{"formula": "IrKSe2", "sg": "R3m, No. 160", "xc": "r2SCAN", "mean electron effective mass [m_e]": 0.36}
{"formula": "Al2InP2Sb", "sg": "Cm, No. 8", "xc": "r2SCAN", "remark": "doubtful", "mean electron effective mass [m_e]": 0.35}
{"formula": "Sr2P2O2S3", "sg": "C2/m", "xc": "PBEsol", "remark": "doubtful", "mean electron effective mass [m_e]": 0.36}
{"formula": "InMn2CuS4", "sg": "I-42m, No. 121", "xc": "r2SCAN+rVV10", "mean electron effective mass [m_e]": 0.35}
{"formula": "BiCaLi", "sg": "P6_3mc, No. 186", "xc": "PBEsol", "mean electron effective mass [m_e]": 0.13}
{"formula": "ScIn2AlN4", "sg": "Cmmm", "xc": "WC", "mean electron effective mass [m_e]": 0.16}
{"formula": "CdB2PbO6", "sg": "R-3, No. 148", "xc": "GAM", "mean electron effective mass [m_e]": 0.51}
{"formula": "Li2TeI4Br2", "sg": "C2", "xc": "r2SCAN+D3(BJ)", "remark": "doubtful", "mean electron effective mass [m_e]": 0.49}
{"formula": "BeCdSe2", "sg": "Cm, No. 8", "xc": "PBEsol", "mean electron effective mass [m_e]": 0.15}
{"formula": "AgScSe2", "sg": "P3m1, No. 156", "xc": "HLE17", "mean electron effective mass [m_e]": 1.23}
{"formula": "ordered CaZn0.75Hg0.25As", "sg": "P1, No. 1", "xc": "LDA", "mean electron effective mass [m_e]": 0.31}
{"formula": "ScK2RbBr6", "sg": "R3, No. 146", "xc": "r2SCAN+SOC", "remark": "doubtful", "mean electron effective mass [m_e]": 5.70}